Crystal & Space group & Method & High-frequency dielectric constant ε∞ (r2SCAN) \\
\hline
ilmenite magnesium metatitanate & - & r²SCAN & 4.38 \\
AgAu3O4 & P-1, no. 2 & r²SCAN & 9.64 \\
Ba2SrCl6 & P-62m, no. 189 & r²SCAN & 3.14 \\
Na3BiZn2O6 & C2/m, no. 12 & r²SCAN & 3.82 \\
Cu3PSeS3 & Pmn21 & r²SCAN & 9.46 \\
Ca(BH4)2 (calcium borohydride) & P3_121, no. 152 & r²SCAN & 2.17 \\
BaLu2O4 & Pnma & r²SCAN & 4.11 \\
Th(SO4)2 & I4/m & r²SCAN & 2.75 \\
TlOCl & Pmmn & r²SCAN & 4.72 \\
SrSiF6 (strontium fluorosilicate) & Fm-3m, no. 225 & r²SCAN & 1.74 \\
α-PbSnF4 & P4/nmm & r²SCAN & 3.57 \\
Cs2PbHgF6 & Fm-3m, no. 225 & r²SCAN & 2.97 \\
PaOBr3 (protactinium oxytribromide) & C2/m, no. 12 & r²SCAN & 4.13 \\
LiBePO4 (lithium beryllium phosphate) & I-4, no. 82 & r²SCAN & 2.52 \\
LiSrScF6 & P312, no. 149 & r²SCAN & 2.12 \\
KTl3Cl4 & P4/mmm & r²SCAN & 4.30 \\